Simulation summary

With LDA, we obtain for Cs2K2Mg4SbP3 in I4mm, no. 107 a volume per atom of 27.4 A^3/atom. With r²SCAN-L, we obtain for ScMo5 in P4/mmm, no. 123 a density of electronic states g(E) within roughly 0.2 eV on either side of the Fermi level of 0.795 states/eV per atom.